r2SCAN+rVV10 predicts that CsSbSe₂ (P2₁/c) has a change of the mean refractive index with pressure of 184.74 10⁻³ per GPa, a largest acousto-optic figure of merit for longitudinal sound of 1054.91 10⁻¹⁵ s³/kg and a largest Brillouin figure n⁷p²/ρv of 4325 10⁻⁹ m² s/kg.